Within SevenNet-0+D3(BJ) (machine-learned potential), a (100) slab of tetragonal AsO₈VY₂ (space group I-4m2, No. 119) (10.6 Å slab) is found to have a γ_surf of 0.75 J/m².